Simulation summary

Calculations on Mg2Pb2SnS5 (space group R3m) with DFT-HSE06 yield a computed smallest direct gap of 1.238 eV.
Calculations on orthorhombic InMnF3 (space group Ama2) with DFT-HSE06 (remark: not the ground state) yield a largest spin moment on one atom of 4.321 μB.
Calculations on the (110) facet of monoclinic Ag4SbSe4 (space group C2/m) (11.0 Å thick) with DFT-PBEsol yield a work function of 5.33 eV.
Calculations on the (100) facet of monoclinic In5P3Sb2 (space group C2) (14.5 Å thick) with DFT-r2SCAN yield an electron affinity of 3.42 eV.
With DFT-HSE06, we obtain for monoclinic AgRh5Co6Al4 (space group Cm) a net moment of 0.82 μB per atom.
Calculations on tetragonal Ca4CuAg3Te4F4 (space group I-42m) with DFT-r2SCAN yield a density of 5.768 g/cm³, a mean distance to the nearest neighbour of 2.596 Å, a lattice constant a of 5.851 Å, a lattice constant c of 19.07 Å, a mean distance from Cu to its 8 nearest neighbours of 2.852 Å and a mean distance from Ag to its 8 nearest neighbours of 2.893 Å.
Calculations on Cu at the Sn position (site 2 of 2) in trigonal Sn3Sb2Se6 (space group P-31m) (1 in every 9 substituted) with DFT-r2SCAN (remark: doubtful) yield a density of states within about 0.4 eV of the Fermi level of 0.182 states/eV per atom.
With DFT-r2SCAN, we obtain for a neutral Mo self-interstitial in orthorhombic NbMo2ReS8 (space group Pmm2) (supercell of 24 atoms) (remark: doubtful: the cells may differ in a second way, such as a distortion that only some of them made, so their differences needn't come from the stated change) a density of states within about 0.4 eV of the Fermi level of 0.309 states/eV per atom.
Calculations on trigonal Na4Se3S (space group P3m1) with DFT-HSE06 yield an energy of formation of -0.92 eV per atom.
Calculations on the (100) facet of tetragonal Ir3RhAl4 (space group I4/mmm) (10.6 Å thick) with DFT-r2SCAN yield a surface energy of 2.03 J/m².
Calculations on a (110) film of Ru2Rh2NiAl5 (about 8 Å thick) with DFT-r2SCAN yield a computed band gap of 0.00 eV.
Calculations on tetragonal VRu3Si2 (space group P4/mmm) with DFT-HSE06 yield a computed band gap of 0.00 eV.
Calculations on Sb at the Ge position in A15 Mo3Ge (1 in every 8 substituted) with PET-OMat-S (machine-learned potential) yield a substitution energy of 1.09 eV.
Calculations on LaPtSi2 (space group Cmcm) with PET-MAD-S 1.6 (machine-learned potential) yield a bulk modulus of 100 GPa.
Calculations on the (110) facet of cubic barium difluoride (10.9 Å thick) with HISS+SOC yield a computed smallest direct gap of 8.115 eV. When bulk BaF2 (fluorite, Fm-3m) is measured, the smallest direct gap is 11.0 eV (single crystal, Γ15-Γ1 interband transition, above exciton peak, reflection spectra).
With DFT-HSE06, we obtain for a neutral vacant Si site (site 3 of 7) in triclinic Sn8Si7C (space group P1) (32-atom supercell, referenced to the pure elements) (remark: doubtful: it includes the strain energy of another functional's geometry) a defect formation energy of 0.45 eV.